Within r2SCAN+D3(BJ), C3H20N4S10 in Fmm2, #42 (at 0.5 GPa) (remark: without LO-TO splitting) is found to have a highest-frequency Γ mode without LO–TO splitting of 3207 cm^-1.

Pb2IrLa in Cmcm, #63 was studied in PET-OMat-S (machine-learned potential) (remark: without LO-TO splitting), where its highest-frequency Γ mode without LO–TO splitting equals 165 cm^-1.

CuAgS in Cmcm, #63 (-3% equibiaxial strain in (001), other strain components zero) was studied in DFT-PBEsol (remark: without LO-TO splitting), where its highest-frequency Γ mode without LO–TO splitting equals 348 cm^-1.

Within PET-MAD-S 1.6 (machine-learned potential), CaGeTe2 in P4/mmm, #123 (remark: without LO-TO splitting) is found to have a highest-frequency Γ mode without LO–TO splitting of 197 cm^-1.

C3H5Cl5NNb in Pna2_1, #33 was studied in r2SCAN+D3(BJ) (remark: without LO-TO splitting), where its highest-frequency Γ mode without LO–TO splitting equals 3149 cm^-1.

Within DFT-PBEsol, Ru2V2Ti2ZrHf in P-4m2, #115 (remark: not the ground state; without LO-TO splitting) is found to have a highest-frequency Γ mode without LO–TO splitting of 238 cm^-1.

Within PET-MAD-S 1.6 (machine-learned potential), Sc3S4 in Cmmm, #65 (remark: without LO-TO splitting) is found to have a highest-frequency Γ mode without LO–TO splitting of 352 cm^-1.

Ti2WB2 in P4/mbm was studied in DFT-PBEsol (remark: without LO-TO splitting), where its highest-frequency Γ mode without LO–TO splitting equals 675 cm^-1.